At the r²SCAN level, ZnCdTaN3 (space group Cm) (1 + 1 superlattice) shows a density of 7.902 g/cm³, a mean distance to the nearest neighbour of 1.996 Å, a lattice constant a of 5.921 Å, a lattice constant b of 10.15 Å, a lattice constant c of 5.607 Å and a β of the conventional cell of 90.23 °.
According to PET-OMat-S (machine-learned potential), SrNiPtGe (space group P2/m) (superlattice period 1 + 1) has a shear modulus (Hill average) of 28.11 GPa, a Young's modulus (Hill average) of 74.67 GPa, a Poisson's ratio (Hill average) of 0.328, a longitudinal speed of sound in a polycrystal of 3.684 km/s, a transverse speed of sound in a polycrystal of 1.862 km/s and an elastic Debye temperature of 224.6 K.
According to GGA-PBEsol, MgSe (space group P42/mnm) has a hole mass (harmonic mean over directions) of 2.904 m_e.
At the r²SCAN level, Sc2Al (space group P63/mmc) shows a density of states within about 0.4 eV of the Fermi level of 1.038 states/eV per atom.
At the r²SCAN level, CrNi3 (space group P4/mmm) shows a density of states within about 0.4 eV of the Fermi level of 1.414 states/eV per atom.
According to r2SCAN+rVV10, PbSnTeSe (space group Cm) has an energy of formation of -0.43 eV per atom.
According to r²SCAN, Li2LaBiSe4 (space group P2/m) has a hole mass (harmonic mean over directions) of 0.359 m_e.
At the DFT-LDA level, CuSF (space group C2/m) shows a volume of 13.1 Å³ per atom.